Computed values

Task: estimate the PBEsol result for Mg2ZnAs2 [Ibam, No. 72].
Answer: formation energy per atom -0.41 eV per atom